Simulation summary

[r2SCAN+rVV10] lithium niobite (NbLiO2), (0001)-oriented surface: γ_surf = 1.4 J/m^2
[r2SCAN+rVV10] Pb3SbTe2 (P-3m1), (10-13) surface: γ_surf = 0.4 J/m^2
[r2SCAN meta-GGA] Al2InF7(1 0 0) surface (Pmc2_1) (remark: may be polar): γ_surf = 1.7 J/m^2
[r2SCAN meta-GGA] TiZr2Lu5N8(10-12) surface (P-3m1): γ_surf = 1.8 J/m^2
[r2SCAN meta-GGA] AlCrB2O6(0 1 0) surface (C2/m): γ_surf = 1.3 J/m^2
[r2SCAN meta-GGA] BaGeAs2(2 1 1) surface (I-42d) (remark: may be polar): γ_surf = 0.6 J/m^2
[r2SCAN meta-GGA] W7Ti(0 0 1) surface (P4/mmm): γ_surf = 4.0 J/m^2
[r2SCAN meta-GGA] Cs8Sb(1 0 0) surface (I4/m) (remark: perhaps lowered by a distortion): γ_surf = 0.0 J/m^2
[r2SCAN meta-GGA] ZnMgSrSb2(0001) surface (P3m1): γ_surf = 0.5 J/m^2
[r2SCAN+rVV10] O2NbF6(1 2 1) surface (Immm) (remark: perhaps lowered by a distortion): γ_surf = 0.1 J/m^2
[r2SCAN meta-GGA] NiCoSi4(1 1 1) surface (I4_1/amd), no spin: γ_surf = 1.7 J/m^2
[r2SCAN+rVV10] CoN (F-43m), (211) surface: γ_surf = 2.1 J/m^2
[r2SCAN meta-GGA] Bi3La3O11(1 0 0) surface (Pn-3) (remark: perhaps lowered by a distortion): γ_surf = 0.5 J/m^2
[r2SCAN meta-GGA] Zn2Si5O12(1 0 0) surface (P2_12_12_1): γ_surf = 0.9 J/m^2
[r2SCAN meta-GGA] Al2ZnGeN4(1 1 0) surface (I-42m): γ_surf = 2.3 J/m^2
[r2SCAN meta-GGA] Ga2Gd4O9(1 1 0) surface (P2_1/c): γ_surf = 1.1 J/m^2